{"compound": "triclinic Ta3Nb2TiC6", "space_group": "P-1", "system": "neutral vacancy on the C sublattice (next to 3 Nb and 3 Ta), 24-atom host supercell, chemical potentials taken from the elemental phases", "method": "r2SCAN", "defect formation energy [eV]": 0.59}
{"compound": "hexagonal Ti5Ir3", "space_group": "P63/mcm", "system": "neutral interstitial H atom, 32-atom host supercell, chemical potentials taken from the elemental phases", "method": "r2SCAN", "defect formation energy [eV]": -0.78}